First-principles data

- hydroxylated m-HfO2 (-111) with 2.3/nm² terminal OH and 2.3/nm² bridging OH, subsequently modified by adding HCl (6.1/nm²), recoil ejection of HCl from the surface, single-trajectory MD, 0.3374 eV outward-normal recoil of the intact HCl, which has no covalent bonds to the surface and Cl outermost, 1.31 nm² cell, 0 K: r²SCAN molecular dynamics magnetic moment summed over the atomic spheres of the HCl at 40.3 fs 0.00 Bohr magnetons, magnetic moment summed over the atomic spheres of the HCl at 85.3 fs 0.00 Bohr magnetons, magnetic moment summed over the atomic spheres of the HCl at 142.3 fs 0.00 Bohr magnetons
- amorphous phase of In-Ga-Zn-O with 3:2:1 cation stoichiometry, O atom (bonded to 2 In and 2 Ga; 3.95 Å from the defect) at an O vacancy holding two H (charge +2; as one H on metal and a hydroxyl; the missing O was bonded to 2 In and 1 Ga; nearest metals In at 2.0 Å, In at 2.1 Å, Ga at 2.8 Å, Ga at 3.0 Å and Ga at 3.4 Å): r²SCAN (remark: not checked against measurements; a learned potential made the glass; without the cell's charged background, about 0.2 eV higher per unit of positive charge; with the core hole its sign may differ) O 1s binding energy shift without final-state effects, relative to the O average in the defect-free film 0.19 eV, initial-state oxygen 1s core-electron binding energy minus that of the same atom without the defect -0.11 eV
- β-phase Si3N4(0001) at coverages of 6.0 NH2 nm⁻² and 6.0 NH nm⁻², reaction N-H* + As(NMe2)3 → N-As(NMe2)2* + HNMe2 (first ligand exchange), 1.50 nm² supercell: HSE06-D3(BJ)//r²SCAN+rVV10 with a ωB97M-V cluster correction (remark: not checked against measurements; includes a rearrangement after desorption) gaseous product desorption energy -1.28 eV
- a 5-atom Nb cluster on Pt(111), unreacted with the surface: PBEsol (remark: the same calculation in r2SCAN+rVV10 missed its lab check) ΔE(upright or heaped − flat-lying) 0.99 eV
- amorphous In-Ga oxide (In:Ga = 1:1), O atom (bonded to 3 In at 2.15 to 2.29 Å), defect-free, quenched sample 8: LAK on r²SCAN geometries (remark: such values missed their lab check; a learned potential made the glass) oxygen-17 quadrupolar coupling C_Q 3.34 MHz
- BAs:Ge (F-43m, N_Ge = 5.7×10²⁰ cm⁻³, 1.56% of B sites), periodic charge-neutral doping, pristine r2SCAN lattice constants, SOC not included: r²SCAN (remark: the same calculation in HSE06 missed its lab check) Fermi energy measured from the top of the valence band 1.490 eV, m*e,opt 0.334 m₀, unscreened plasma frequency 1.53 eV
- the reaction AlH3F* → AlH2F* + H* on Al-terminated D023-ZrAl3(110): harmonic transition-state theory on optB88-vdW//rev-vdW-DF2 (remark: the same calculation in rev-vdW-DF2 missed its lab check on barriers; the saddle is mainly another motion than the bond's breaking) base-10 logarithm of the forward reaction rate constant in s⁻¹ at 200 °C 12.2, base-10 logarithm of the forward reaction rate constant in s⁻¹ at 300 °C 12.3, base-10 logarithm of the forward reaction rate constant in s⁻¹ at 400 °C 12.4, log10 of the site-normalized backward rate constant in s⁻¹ at unit coverages, 300 °C 9.6
- an SnS-type monolayer of SnGeS2 (Ge and S above, Sn and S below), relaxed from a polar start: LDA (remark: not checked against measurements) armchair lattice constant 4.078 Å, lattice constant along the zigzag direction 3.830 Å, distance between the top and bottom atomic planes 2.71 Å, off-center displacement of the metal ions along the armchair axis 0.307 Å, 2D polarisation P∥ parallel to the layer 296 pC/m, electric potential of the vacuum above relative to the vacuum below -0.421 V
- reactant-side complex (gas-phase protolysis, PtF6 + CH3SH → Pt(CH3S)F5 + HF), 2S+1 = 3: PBE0-D3(BJ)//ωB97X-D3(BJ) (remark: not checked against measurements; strong spin-orbit coupling is left out) enthalpy minus the summed enthalpies of the isolated reactants, all at 298 K -191.4 kJ mol⁻¹
- single adatom of Ag at a step of type A (square microfacet) on Al(111): transition-state theory on PBEsol with r²SCAN+rVV10's prefactor (remark: the same calculation in r2SCAN+rVV10 missed its lab check on barriers; the prefactor is assumed, and may be tenfold off; only a scale, as the barrier is under 3 kT) step-edge exchange rate per path for adatom descent at 25 °C 7.6e+11 s⁻¹, step-edge exchange rate per path for adatom descent at 100 °C 8.5e+11 s⁻¹, step-edge exchange rate per path for adatom descent at 250 °C 9.7e+11 s⁻¹, step-edge exchange rate per path for adatom descent at 400 °C 1e+12 s⁻¹
- amorphous ternary oxide containing indium and gallium in a mole ratio of 1 to 5, O atom (bonded to 1 In and 2 Ga; 3.04 Å from the defect) (the lower in coupling of 2 such) at an O vacancy holding one H (charge -1; as H on metal; the missing O was bonded to 1 In and 2 Ga; nearest metals Ga at 1.4 Å, Ga at 1.6 Å, In at 2.4 Å, Ga at 2.8 Å and Ga at 3.4 Å): r²SCAN (remark: such values missed their lab check; a learned potential made the glass; metals trap two of the electrons, and in HSE06 such forms are almost never as stable as charge +1) oxygen-17 quadrupolar coupling C_Q 4.25 MHz, EFG asymmetry parameter η 0.72
- monoclinic gallia, (Mg_Ga + Fe_Ga) complex, charge -1, spin 5/2, on the Ga site with 6 O at a mean 2.00 Å and the Ga site with 6 O at a mean 2.00 Å, about C1 symmetry, nucleus: Fe with 6 O at 1.89 to 2.17 Å, part of the defect and with the most spin: DD-PBE0 on HSE06 geometries ∫(ρ↑ − ρ↓) dV over the atom's Voronoi cell 4.309 electrons
- oxygen vacancy (V_O) close to the interface of indium-terminated InP(001) with HfO2, 1.2 Å into the amorphous HfO2 from interface 1, the upper cation-terminated (001) face of InP against HfO2, at a site bonded to 2 Hf + 1 In: r²SCAN (remark: one site in one model; shallow levels aren't counted; a nearby site is lower; a lower state of another sort isn't counted; a lower structure may be missing) energetically favoured charge state with EF at the top of the InP valence band 2 e, most stable defect charge when the Fermi energy is at the bottom of the InP conduction band 0.00 e
- AlN(0001), with three F for every four top Al atoms, surface Al atom (bonded to 3 N, and to O of the adsorbate; 1.7 Å below the adsorbate-free surface's top heavy atom) beside intact adsorbed EtOH, coverage 1.00 per nm²: HSE06 ΔSCF on r²SCAN+rVV10 geometries (remark: its lab check passed, but had no case like this; the slab has an unscreened polarization field; the slab's own field lowers the top's lines by roughly 0.55 eV against the substrate's; a bond of the surface opens) Al 2p3/2 chemical shift referenced to the substrate's own Al 2p3/2 line 0.30 eV
- pristine molybdenum (110) substrate, C atom (in CH3Al; bonded to 3 H and Al) of reacted AlMeCl2 (split into CH3Al (on Mo) and 2 × Cl (on Mo)), coverage = 0.89/nm2: RPBE ΔSCF on r²SCAN+rVV10 geometries (remark: not checked against measurements; other products may be lower; a charge-transfer final state, so the main line may lie higher) core-level C 1s binding-energy shift (relative to C bonded to 3 H and Al in gaseous AlMeCl2, after adding the adsorbate-free surface's work function) -2.44 eV
- antiparallel bilayer of GaSe-type AlSe on HfSe2 in AbC BaaB stacking, registry given bottom first, anions in caps, strained to a shared lattice constant a: r²SCAN+rVV10 (remark: not checked against measurements) energy relative to AbC AccA stacking 11.44 meV per unit cell, vertical separation between the closest atomic planes of neighboring layers 3.306 Å, electrostatic potential difference (vacuum above minus vacuum below) 8.6 mV, frequency of the shearing vibration between rigid layers 11.6 cm-1, layer-breathing phonon frequency with the layers treated as rigid 27.6 cm-1, net electron gain of the top layer from the bottom layer -0.07 ×10¹² cm⁻²
- anatase titania, (N_O + N_O) complex, charge +2, Ci but nearly C2h symmetry: RPBE at r²SCAN's lattice d(N–N) at the defect 1.240 Å
- reaction Ni(EtCp)2(g) + SiCl4(g) + H2(g) → NiSi(s) + 2 cyclo[C(CHCH3)CHCHCHCH](g) + 4 HCl(g): optB88-vdW//rev-vdW-DF2 (remark: this method missed its lab check, putting depositions too far uphill) electronic contribution to the reaction energy 3.60 eV, reaction free energy at 200 °C with each gas at 1 bar 1.12 eV, reaction free energy at 300 °C with each gas at 1 bar 0.66 eV, reaction free energy at 400 °C with each gas at 1 bar 0.20 eV
- the reaction HI* + O* → OH* + I* on Cu(111): RPBE//rev-vdW-DF2 (remark: probably too high; no saddle, as the path falls straight to the products; the top lies below the separated reactants or products) top of the proposed energy profile, referenced to the individually adsorbed reactants -0.02 eV
- Ru(0001) surface with a 1/4 ML p(2×2) oxygen adlayer in hcp hollow sites, O atom (bonded to C, and to Ru of the surface; accepting an H bond from O) of intact adsorbed 2,2,6,6-tetramethyl-3,5-heptanedione (enol), coverage = 0.57/nm2: PBEsol ΔSCF on r²SCAN+rVV10 geometries (remark: its lab check passed, but had no case like this) EB(O 1s) (EF = 0, calibrated to one experimental line) 531.30 eV
- amorphous ternary oxide containing gallium and zinc in a mole ratio of 1 to 1, Zn atom (bonded to 4 O at 1.85 to 2.41 Å), quenched, defect-free, sample ID 8: LAK on r²SCAN geometries (remark: such values missed their lab check; a learned potential made the glass) ⁶⁷Zn quadrupolar coupling constant C_Q 41.9 MHz
- water attack on cluster-modeled SiO2 (SiF3-OSiF3) with Si-O bond rupture in aqueous solution, pure water, 3 explicit water molecules added, via the associative pathway: ωB97M-V/C-PCM//B3LYP-D4 (remark: this method missed its lab check) ΔGPC relative to isolated reactants (T = 25 °C) 2.2 kJ mol⁻¹
- HfSiO4 (I41/amd), Si on Hf's site next to Ti on Hf's site, charge -1, spin 1/2, about Cs symmetry, nucleus: Ti with 7 O at 1.97 to 2.21 Å, part of the defect and with the most spin: PBEsol on HSE06 geometries (remark: transition-metal guests' couplings missed their lab check; much of the isotropic part may be the PAW potential's error; the orbital term is left out, and may be large) isotropic part of the ⁴⁷Ti hyperfine tensor 35.9 MHz
- bare tetragonal SrTiO3(001), SrO-ended, ordered monolayer of the sulfonic acid C12H26O3S (R-SO3H → RSO3* + H*, R = dodecyl, H* on a surface anion), 3.3 × 10¹⁴ molecules/cm², 1 per cell: r²SCAN+rVV10 on rev-vdW-DF2 geometries (remark: not checked against measurements) energy of reaction per attached molecule starting from the unfunctionalised substrate and the gas (negative if downhill) -3.95 eV